Computed values

reaction Ru(acac)3(g) + 2 AlH3(N(CH3)3)(g) → Ru(s) + 2 AlH2(acac)(g) + Hacac(g) + 2 N(CH3)3(g) + 1/2 H2(g), Hacac: acetylacetone (enol), acac: acetylacetonate by r2SCAN+rVV10//rev-vdW-DF2 (remark: this method missed its lab check, putting depositions too far uphill) => electronic reaction energy -2.98 eV, reaction free energy with each gas at 1 bar (200 °C) -4.98 eV, reaction free energy with each gas at 1 bar (300 °C) -5.37 eV, reaction free energy with each gas at 1 bar (400 °C) -5.76 eV
reaction 1/2 [IrCl3]2(g) + 1/2 SiH3CH3(g) → Ir(s) + 1/2 SiCl3CH3(g) + 3/2 HCl(g) by RPBE//rev-vdW-DF2 (remark: this method missed its lab check, putting depositions too far uphill) => electronic reaction energy -2.97 eV, reaction free energy with each gas at 1 bar (200 °C) -3.56 eV, reaction free energy with each gas at 1 bar (300 °C) -3.67 eV, reaction free energy with each gas at 1 bar (400 °C) -3.79 eV
reaction of MoBr4(g) with 4/3 (CH3)3CNH2(g) to form Mo(s), 4/3 CH3C(CH2)CH3(g), 2/3 N2(g) and 4 HBr(g) by optB88-vdW//rev-vdW-DF2 (remark: this method missed its lab check, putting depositions too far uphill) => electronic reaction energy 3.09 eV, reaction free energy with each gas at 1 bar (200 °C) 0.13 eV, reaction free energy with each gas at 1 bar (300 °C) -0.36 eV, reaction free energy with each gas at 1 bar (400 °C) -0.86 eV
reaction 2 Ni(tmeda)Cl2(g) + 7 Al(CH3)3(g) → Ni2Al3(s) + 4 Al(CH3)2Cl(g) + 2 tmeda(g) + 13 CH3(g), tmeda: tetramethylethylenediamine by r2SCAN+rVV10//rev-vdW-DF2 (remark: this method missed its lab check, putting depositions too far uphill) => electronic reaction energy 15.81 eV, reaction free energy with each gas at 1 bar (200 °C) 7.75 eV, reaction free energy with each gas at 1 bar (300 °C) 6.34 eV, reaction free energy with each gas at 1 bar (400 °C) 4.94 eV
reaction Co(acac)2(g) + 2 SiH2I2(g) → CoSi2(s) + 3 C2H2(g) + 4 CO(g) + 6 H2(g) + 2 I2(g), acac: acetylacetonate by rev-vdW-DF2 (remark: this method missed its lab check, putting depositions too far uphill) => electronic reaction energy 14.05 eV, reaction free energy with each gas at 1 bar (200 °C) 4.62 eV, reaction free energy with each gas at 1 bar (300 °C) 2.97 eV, reaction free energy with each gas at 1 bar (400 °C) 1.31 eV
reaction NiCp(NO)(g) + 2 SiH4(g) → NiSi2(s) + CpH(g) + 7/2 H2(g) + NO(g) by optB88-vdW//rev-vdW-DF2 (remark: this method missed its lab check, putting depositions too far uphill) => electronic reaction energy -0.17 eV, reaction free energy with each gas at 1 bar (200 °C) -1.65 eV, reaction free energy with each gas at 1 bar (300 °C) -1.94 eV, reaction free energy with each gas at 1 bar (400 °C) -2.23 eV
reaction Ti(N(CH3)2)3Cp(g) + 3 AlH3(N(CH3)3)(g) → Al3Ti(s) + 3 N(CH3)3(g) + 3 CH3NCH2(g) + 3/2 C2H4(g) + 3/2 H2(g) + 2 CH4(g) by RPBE//rev-vdW-DF2 (remark: this method missed its lab check, putting depositions too far uphill) => electronic reaction energy -0.41 eV, reaction free energy with each gas at 1 bar (200 °C) -5.22 eV, reaction free energy with each gas at 1 bar (300 °C) -6.21 eV, reaction free energy with each gas at 1 bar (400 °C) -7.19 eV
reaction Nb(CH3)3Cl2(g) + 7 SiH4(g) → NbSi2(s) + 3 SiH3CH3(g) + 2 SiH3Cl(g) + 13/2 H2(g) by rev-vdW-DF2 (remark: this method missed its lab check, putting depositions too far uphill) => electronic reaction energy -4.08 eV, reaction free energy with each gas at 1 bar (200 °C) -5.86 eV, reaction free energy with each gas at 1 bar (300 °C) -6.20 eV, reaction free energy with each gas at 1 bar (400 °C) -6.57 eV
deposition of MoSi2(s) from MoCl5(g) and 13/2 SiH2Cl2(g), releasing 9/2 SiCl4(g) and 13/2 H2(g) by rev-vdW-DF2 (remark: this method missed its lab check, putting depositions too far uphill) => electronic reaction energy -5.01 eV, reaction free energy with each gas at 1 bar (200 °C) -6.18 eV, reaction free energy with each gas at 1 bar (300 °C) -6.37 eV, reaction free energy with each gas at 1 bar (400 °C) -6.57 eV
reaction 2 Co(iPr-amd)2(g) + 9 Al(N(CH3)2)3(g) → Co2Al9(s) + 17 CH3CHCH2(g) + 35 HCN(g) + 93/2 H2(g), iPr-amd: N,N'-diisopropylacetamidinate by rev-vdW-DF2 (remark: this method missed its lab check, putting depositions too far uphill) => electronic reaction energy 81.55 eV, reaction free energy with each gas at 1 bar (200 °C) 6.95 eV, reaction free energy with each gas at 1 bar (300 °C) -5.78 eV, reaction free energy with each gas at 1 bar (400 °C) -18.57 eV
reaction Ru3(CO)12(g) → 3 Ru(s) + 6 C(s) + 6 CO2(g) by RPBE//rev-vdW-DF2 (remark: this method missed its lab check, putting depositions too far uphill) => electronic reaction energy -4.58 eV, reaction free energy with each gas at 1 bar (200 °C) -6.95 eV, reaction free energy with each gas at 1 bar (300 °C) -7.43 eV, reaction free energy with each gas at 1 bar (400 °C) -7.90 eV
reaction Cu(hfac)(vtms)(g) + 3 AlH3(N(CH3)3)(g) → CuAl2(s) + AlH2(hfac)(g) + vtms(g) + 3 N(CH3)3(g) + 7/2 H2(g), hfac: hexafluoroacetylacetonate, vtms: vinyltrimethylsilane, SiC5H12 by optB88-vdW//rev-vdW-DF2 (remark: this method missed its lab check, putting depositions too far uphill) => electronic reaction energy -0.98 eV, reaction free energy with each gas at 1 bar (200 °C) -4.00 eV, reaction free energy with each gas at 1 bar (300 °C) -4.58 eV, reaction free energy with each gas at 1 bar (400 °C) -5.16 eV
the reaction TaCp(CO)4(g) + 5/2 SiH2Cl2(g) → TaSi2(s) + 1/2 SiCl2(g) + 5/2 C2H2(g) + 4 CO(g) + 1/2 H2(g) + 4 HCl(g) by rev-vdW-DF2 (remark: this method missed its lab check, putting depositions too far uphill) => electronic reaction energy 11.37 eV, reaction free energy with each gas at 1 bar (200 °C) 5.36 eV, reaction free energy with each gas at 1 bar (300 °C) 4.23 eV, reaction free energy with each gas at 1 bar (400 °C) 3.09 eV
RhH(CO)4(g) + 9/2 O3(g) = Rh(s) + 4 CO2(g) + 9/2 O2(g) + 1/2 H2O(g) by rev-vdW-DF2 (remark: this method missed its lab check, putting depositions too far uphill) => electronic reaction energy -17.61 eV, reaction free energy with each gas at 1 bar (200 °C) -19.32 eV, reaction free energy with each gas at 1 bar (300 °C) -19.72 eV, reaction free energy with each gas at 1 bar (400 °C) -20.10 eV
reaction 13/5 Al(CH3CH(CH2)CH3)3(g) + Ni(CH2CHCH2)Cp(g) → NiAl(s) + 8/5 AlCp(g) + 39/5 CH3C(CH2)CH3(g) + 49/10 H2(g) by r2SCAN+rVV10//rev-vdW-DF2 (remark: this method missed its lab check, putting depositions too far uphill) => electronic reaction energy 6.22 eV, reaction free energy with each gas at 1 bar (200 °C) -2.47 eV, reaction free energy with each gas at 1 bar (300 °C) -4.00 eV, reaction free energy with each gas at 1 bar (400 °C) -5.53 eV
the reaction Al(CH3)3(g) + 1/2 [NiCl2]2(g) → Ni(s) + Al(CH3)Cl2(g) + 2 CH3(g) by r2SCAN+rVV10//rev-vdW-DF2 (remark: this method missed its lab check, putting depositions too far uphill) => electronic reaction energy 0.45 eV, reaction free energy with each gas at 1 bar (200 °C) -0.54 eV, reaction free energy with each gas at 1 bar (300 °C) -0.71 eV, reaction free energy with each gas at 1 bar (400 °C) -0.88 eV
reaction 3 Ir(CH2CHCH2)3(g) + 5 SiH4(g) → Ir3Si5(s) + 9 CH3CHCH2(g) + 11/2 H2(g) by rev-vdW-DF2 (remark: this method missed its lab check, putting depositions too far uphill) => electronic reaction energy -12.60 eV, reaction free energy with each gas at 1 bar (200 °C) -17.15 eV, reaction free energy with each gas at 1 bar (300 °C) -18.17 eV, reaction free energy with each gas at 1 bar (400 °C) -19.18 eV
reaction 2 Ni(tmeda)Cl2(g) + 4 SiHCl3(g) → Ni2Si(s) + 2 tmeda(g) + 3 SiCl4(g) + 4 HCl(g), tmeda: tetramethylethylenediamine by RPBE//rev-vdW-DF2 (remark: this method missed its lab check, putting depositions too far uphill) => electronic reaction energy -0.60 eV, reaction free energy with each gas at 1 bar (200 °C) -2.89 eV, reaction free energy with each gas at 1 bar (300 °C) -3.31 eV, reaction free energy with each gas at 1 bar (400 °C) -3.73 eV
overall reaction WO2Cl2 (g) + 2SiCl4 (g) + 7H2 (g) → WSi2 (s) + 10HCl (g) + 2H2O (g) by RPBE//rev-vdW-DF2 (remark: this method missed its lab check, putting depositions too far uphill) => electronic reaction energy 5.57 eV, reaction free energy with each gas at 1 bar (200 °C) 4.25 eV, reaction free energy with each gas at 1 bar (300 °C) 3.89 eV, reaction free energy with each gas at 1 bar (400 °C) 3.54 eV
overall reaction RhH(PF3)4(g) + (1/3) Si3H8(g) = RhSi(s) + 4 PF3(g) + (11/6) H2(g) by rev-vdW-DF2 (remark: this method missed its lab check, putting depositions too far uphill) => electronic reaction energy 0.04 eV, reaction free energy with each gas at 1 bar (200 °C) -3.25 eV, reaction free energy with each gas at 1 bar (300 °C) -3.87 eV, reaction free energy with each gas at 1 bar (400 °C) -4.48 eV
the reaction Ta((CH3)3CN)(N(CH3)2)3(g) + 3/2 [Al(N(CH3)2)3]2(g) → Al3Ta(s) + CH3C(CH2)CH3(g) + 13/2 HN(CH3)2(g) + 9/2 CH3NCH2(g) + 2 HCN(g) + 3/2 H2(g) by RPBE//rev-vdW-DF2 (remark: this method missed its lab check, putting depositions too far uphill) => electronic reaction energy 10.00 eV, reaction free energy with each gas at 1 bar (200 °C) -1.08 eV, reaction free energy with each gas at 1 bar (300 °C) -3.16 eV, reaction free energy with each gas at 1 bar (400 °C) -5.23 eV
reaction Al(CH3CH(CH2)CH3)3(g) + CoCp(CO)2(g) → CoAl(s) + CpH(g) + CH3CH(CH3)CH3(g) + 2 CH3C(CH2)CH3(g) + 2 CO(g) by r2SCAN+rVV10//rev-vdW-DF2 (remark: this method missed its lab check, putting depositions too far uphill) => electronic reaction energy 1.40 eV, reaction free energy with each gas at 1 bar (200 °C) -1.66 eV, reaction free energy with each gas at 1 bar (300 °C) -2.25 eV, reaction free energy with each gas at 1 bar (400 °C) -2.83 eV
reaction 3 Rh(C2H4)2Cp(g) + 2 Si2H6(g) → Rh3Si4(s) + 3 CpH(g) + 6 C2H4(g) + 9/2 H2(g) by r2SCAN+rVV10//rev-vdW-DF2 (remark: this method missed its lab check, putting depositions too far uphill) => electronic reaction energy -4.70 eV, reaction free energy with each gas at 1 bar (200 °C) -10.34 eV, reaction free energy with each gas at 1 bar (300 °C) -11.44 eV, reaction free energy with each gas at 1 bar (400 °C) -12.53 eV
the reaction [RuF5]2(g) + 11/2 SiH3N(CH3)2(g) → Ru2Si3(s) + 5/2 SiF4(g) + 11/2 CH3NCH2(g) + 11 H2(g) by r2SCAN+rVV10//rev-vdW-DF2 (remark: this method missed its lab check, putting depositions too far uphill) => electronic reaction energy -14.44 eV, reaction free energy with each gas at 1 bar (200 °C) -22.87 eV, reaction free energy with each gas at 1 bar (300 °C) -24.35 eV, reaction free energy with each gas at 1 bar (400 °C) -25.85 eV
reaction Ir(acac)(CO)2(g) + Al(C2H5)3(g) → IrAl(s) + CH3C(O)CHCCH2(g) + 3 C2H4(g) + 2 CO(g) + H2(g) + H2O(g), acac: acetylacetonate by rev-vdW-DF2 (remark: this method missed its lab check, putting depositions too far uphill) => electronic reaction energy 3.84 eV, reaction free energy with each gas at 1 bar (200 °C) -0.81 eV, reaction free energy with each gas at 1 bar (300 °C) -1.66 eV, reaction free energy with each gas at 1 bar (400 °C) -2.50 eV
the reaction 4/3 IrAl(s) + IrCp(CO)2(g) → 2/3 Al2O3(s) + 7/3 Ir(s) + 23/4 C(s) + 5/4 CH4(g) by optB88-vdW//rev-vdW-DF2 (remark: this method missed its lab check, putting depositions too far uphill) => electronic reaction energy -8.40 eV, reaction free energy with each gas at 1 bar (200 °C) -7.86 eV, reaction free energy with each gas at 1 bar (300 °C) -7.74 eV, reaction free energy with each gas at 1 bar (400 °C) -7.62 eV
the reaction 10/13 Al3Ta(s) + Ta(CH3)3Cl2(g) → 0.4103 Al4C3(s) + 2/3 AlCl3(s) + 23/13 TaC(s) + 9/2 H2(g) by rev-vdW-DF2 (remark: this method missed its lab check, putting depositions too far uphill) => electronic reaction energy -2.66 eV, reaction free energy with each gas at 1 bar (200 °C) -4.83 eV, reaction free energy with each gas at 1 bar (300 °C) -5.11 eV, reaction free energy with each gas at 1 bar (400 °C) -5.41 eV